Task: estimate the rev-vdW-DF2 result for CF3* on Co(0001).
Answer: d(C_ads–Co_surf), shortest 1.95 Å and longest F–C bond in the adsorbed species 1.39 Å